antipolar orthorhombic (Pbca) ZrO2 with V on 12.5% of the cation sites and compensating vacancies on 3.12% of the cation sites (stress-free, one quasi-random Zr27V4O64 cell) was studied in r2SCAN (remark: not checked against measurements), where its energy relative to the polar orthorhombic Pca2_1 phase equals 50.4 meV per formula unit.
Hf$_{0.5}$Zr$_{0.5}$O$_2$, antipolar o-phase (Pbca), Ca on 3.12% of cation sites, 1.56% of O sites vacant for charge compensation and another 1.56% of O sites vacant without compensation (fully relaxed, single Zr$_{16}$Hf$_{15}$CaO$_{62}$ SQS) was studied in HSE06 on r²SCAN+rVV10 geometries (remark: not checked against measurements), where its energy relative to the polar orthorhombic Pca2_1 phase equals -9.8 meV per formula unit.
P21/c monoclinic ZrO$_2$ with 6.25% Gd and 3.12% Si cation-site substitution and 1.56% compensating O-site vacancies (fully relaxed, single Zr$_{29}$Gd$_2$SiO$_{63}$ SQS) was studied in r²SCAN+rVV10 (remark: not checked against measurements), where its energy relative to the polar orthorhombic Pca2_1 phase equals -18.5 meV per formula unit.
antipolar o-ZrO$_2$ (Pbca) containing 3.12% La and 3.12% Ga on a cation basis plus compensating V_O on 1.56% of the O sublattice (fully relaxed, single Zr$_{30}$LaGaO$_{63}$ SQS) was studied in HSE06 on r²SCAN+rVV10 geometries (remark: not checked against measurements), where its energy relative to the polar orthorhombic Pca2_1 phase equals -10.9 meV per formula unit.
Te:HfO$_2$ in the antipolar Pbca phase, 6.25 cation% Te (fully relaxed, single Hf$_{30}$Te$_2$O$_{64}$ SQS) was studied in LDA (remark: not checked against measurements), where its energy relative to the polar orthorhombic Pca2_1 phase equals -10.3 meV per formula unit.
Within HSE06 on r²SCAN+rVV10 geometries, tetragonal (P42/nmc) ZrO2 with Gd on 6.25% of the cation sites and F on 3.12% of the anion sites (stress-free, one quasi-random Zr30Gd2O62F2 cell) (remark: the same calculation in r2SCAN+rVV10 missed its lab check) is found to have an energy relative to the polar orthorhombic Pca2_1 phase of 28.7 meV per formula unit.
Within r2SCAN, non-polar orthorhombic (Pbcn) HfO2 with Ce on 12.5% of the cation sites, with the dopants filling adjacent cation planes in turn, normal to the polar phase's b axis (no applied stress or strain, modeled with a Hf$_{28}$Ce$_4$O$_{64}$ cell) (remark: not checked against measurements) is found to have an energy relative to the polar orthorhombic Pca2_1 phase of 16.1 meV per formula unit.
Within HSE06 on r²SCAN+rVV10 geometries, O-deficient t-HfO$_2$ (P42/nmc) with 4.69% of O sites vacant and uncompensated (no applied stress or strain, modeled with a Hf$_{32}$O$_{61}$ cell) (remark: the same calculation in r2SCAN+rVV10 missed its lab check) is found to have an energy relative to the polar orthorhombic Pca2_1 phase of 64.0 meV per formula unit.
Within r²SCAN+rVV10, tetragonal (P42/nmc) ZrO2 with Pb on 6.25% of the cation sites and compensating vacancies on 3.12% of the O sites (stress-free, one quasi-random Zr30Pb2O62 cell) (remark: this method missed its lab check) is found to have an energy relative to the polar orthorhombic Pca2_1 phase of 12.4 meV per formula unit.
Gd/Nb co-doped orthorhombic Pbcn HfO$_2$ with 3.12% Gd and 3.12% Nb on the cation sites (fully relaxed, single Hf$_{30}$GdNbO$_{64}$ SQS) was studied in PBEsol (remark: not checked against measurements), where its energy relative to the polar orthorhombic Pca2_1 phase equals 60.3 meV per formula unit.
monoclinic (P21/c) ZrO2 with Y on 3.12% of the cation sites, Ga on 3.12% of the cation sites and compensating vacancies on 1.56% of the O sites (stress-free, one quasi-random Zr30YGaO63 cell) was studied in r2SCAN (remark: not checked against measurements), where its energy relative to the polar orthorhombic Pca2_1 phase equals -44.0 meV per formula unit.
tetragonal (P42/nmc) Hf0.5Zr0.5O2 with Y on 6.25% of the cation sites, Ga on 6.25% of the cation sites and compensating vacancies on 3.12% of the O sites (stress-free, one quasi-random Hf14Zr14Y2Ga2O62 cell) was studied in PBEsol (remark: the same calculation in r2SCAN+rVV10 missed its lab check), where its energy relative to the polar orthorhombic Pca2_1 phase equals -22.8 meV per formula unit.
P21/c monoclinic HfO$_2$ with 12.5% Gd and 6.25% Ce cation-site substitution and 3.12% compensating O-site vacancies (fully relaxed, single Hf$_{26}$Gd$_4$Ce$_2$O$_{62}$ SQS) was studied in HSE06 on r²SCAN+rVV10 geometries (remark: not checked against measurements; the polar phase is strongly distorted), where its energy relative to the polar orthorhombic Pca2_1 phase equals -17.2 meV per formula unit.
Within r2SCAN, monoclinic (P21/c) Hf0.5Zr0.5O2 with Y on 6.25% of the cation sites, Ti on 3.12% of the cation sites and compensating vacancies on 1.56% of the O sites (stress-free, one quasi-random Zr15Hf14Y2TiO63 cell) (remark: not checked against measurements) is found to have an energy relative to the polar orthorhombic Pca2_1 phase of -50.3 meV per formula unit.
Within LDA, cation–anion co-doped tetragonal HfO$_2$ (P42/nmc) with Ta on 12.5% of cation sites and N on 6.25% of anion sites (fully relaxed, single Hf$_{28}$Ta$_4$O$_{60}$N$_4$ SQS) (remark: the same calculation in r2SCAN+rVV10 missed its lab check; the tetragonal cell is distorted, and is tetragonal only on average) is found to have an energy relative to the polar orthorhombic Pca2_1 phase of 60.8 meV per formula unit.
Within PBEsol, N:ZrO$_2$ (antipolar Pbca, N on 6.25% of anion sites, compensating V_O on 3.12% of O sites) (no applied stress or strain, modeled with a Zr$_{32}$O$_{58}$N$_4$ cell) (remark: not checked against measurements; the polar phase is strongly distorted; a more distorted form of the stress-free polar phase is lower) is found to have an energy relative to the polar orthorhombic Pca2_1 phase of -18.5 meV per formula unit.